{"formula": "rhombohedral InSe(0001) on a Tl₂O(0001) substrate", "xc": "r²SCAN+rVV10", "work of separation [J/m²]": 0.26, "shortest distance across [Å]": 3.67, "interface dipole [eV]": 0.09}
{"formula": "NiB(110) on an Er₂O₂Se(011̄1) substrate", "xc": "r²SCAN+rVV10", "remark": "this method failed a lab check: work of separation", "work of separation [J/m²]": 1.36}
{"formula": "rhombohedral LaAlO₃(112̄0)/Y₂O₃(110) stack", "xc": "r²SCAN+rVV10 with HSE06 band edges", "valence offset (film less substrate) [eV]": 0.23, "conduction offset (film less substrate) [eV]": -0.21}
{"formula": "Cd(0001) on a CaZn₂P₂(0001) substrate", "xc": "r²SCAN+rVV10", "shortest distance across [Å]": 2.74, "interface dipole [eV]": -0.45}